Calculated properties

* vacuum-separated Hf$_{0.5}$Zr$_{0.5}$O$_2$ ($\bar{1}$01) slab containing 8 cation layers and constructed from the monoclinic structure (space group P21/c), alternating Hf and Zr planes, -1.5% biaxial strain, clean surfaces: r2SCAN on r2SCAN+rVV10 geometries (remark: not checked against measurements) E$_{surf}$ (mean of both faces, relative to the equally strained crystal) 1.5 J/m2, energy above the unstrained bulk P21/c phase 420.2 meV per cation, parent-crystal energy at the film's strain, referenced to the bulk monoclinic P21/c phase at zero strain 19.8 meV per cation, magnitude of the vacuum-level offset between the two faces 0.00 eV
* SiBr4 adsorbed on bare Si(100), with buckled dimers (p(2×2)), coverage 0.85 per nm², intact: r2SCAN+rVV10 (remark: at best metastable, as a reacted form is lower in r2SCAN+rVV10) E$_{def}$,surf 0.03 eV, adsorbate distortion energy 0.02 eV, interaction energy of the deformed adsorbate and surface -0.59 eV, nonlocal vdW term of the adsorption energy -0.36 eV, change in zero-point energy upon adsorption 0.01 eV, ω$_{max}$ of the adsorbate (harmonic) 494 cm⁻¹
* monoclinic hafnium oxide, $\mathrm{F_{O}}$ defect, charge 0, spin 1/2, on the O site with 3 Hf at a mean 2.08 Å, about C1 symmetry, nucleus: Hf with 7 O at 2.04 to 2.25 Å, 3.53 Å from the atom with the most spin: PBEsol on HSE06 geometries (remark: hardly checked against measurements for such a metal; the orbital term is left out, and may be large; the isotropic part lacks core polarization) isotropic hyperfine coupling constant of ¹⁷⁷Hf 10.4 MHz, axial hyperfine constant b of hafnium-177 with A∥ = a + 2b -0.38 MHz
* amorphous indium gallium oxide with an atomic In:Ga ratio of 3:1, In atom (neighbours O at 2.09, 2.13, 2.14, 2.15 and 2.24 Å; nearest metal Ga at 2.98 Å; 2.21 Å from the defect) at an O vacancy (charge +1; the missing O was bonded to 1 In and 2 Ga; nearest metals Ga at 1.7 Å, Ga at 2.2 Å, In at 2.2 Å, In at 3.2 Å and Ga at 3.2 Å): HSE06 on r2SCAN geometries (remark: a learned potential made the glass; this form is never the stable one in HSE06) s-projected atomic spin population (PAW sphere) 0.013 electrons, α minus β p-electron population in the atom's PAW sphere 0.022 electrons, n$_d$↑ − n$_d$↓ in the atom's PAW sphere 0.016 electrons
* IGZO in P2/m, $\mathrm{v_{In}}$-$\mathrm{N_{O}}$ pair, Ga and Zn ordered in rows, charge +2, C1 symmetry, local vibrational mode: the highest of 3: r²SCAN fraction of the mode's kinetic energy localized on the defect's N atom 0.53, mode kinetic energy fraction on O at 1.27 Å from the defect's N 0.24, mode kinetic energy fraction on O at 1.26 Å from the defect's N 0.23
* W monomer on monolayer WS$_2$: r2SCAN+rVV10 (remark: the adatom is metastable, as it's lower once it enters or rearranges the surface) d(ad–S), shortest, most stable site 2.42 Å, adatom height at the lowest-energy site, relative to the outermost atom of the clean surface 1.55 Å, Bader partial charge at the energetically preferred site 0.62 e, absolute value of the Hirshfeld-projected spin moment on the adatom, most stable site 4.05 μ_B
* O vacancy near the amorphous HfO$_2$/amorphous InGaZnO$_4$ interface, 2.6 Å into the amorphous InGaZnO4 from interface 2, total charge 0, reaction: the O vacancy + H2 → 2 H on its cations: r2SCAN+rVV10 (remark: one path at one site in one model; not checked against measurements) initial-state energy relative to the isolated neutral site and gas-phase H$_2$ 0.55 eV, transition-state energy relative to the isolated neutral site and gas-phase H$_2$ 1.07 eV, final-state energy relative to the isolated neutral site and gas-phase H$_2$ 0.00 eV
* Hf-substitutional Fe in freestanding ML 1T-HfS$_2$: HSE06 (remark: such sites, shapes and spins missed their lab check) M$_{tot}$ (spin only, q = +2) 4 μ_B, shortest Fe–S interatomic distance at charge +2 2.29 Å, Bader charge on Fe (q = +2) 1.31 e, M$_{tot}$ (spin only, q = +1) 5 μ_B, shortest Fe–S interatomic distance at charge +1 2.39 Å, Bader charge on Fe (q = +1) 1.38 e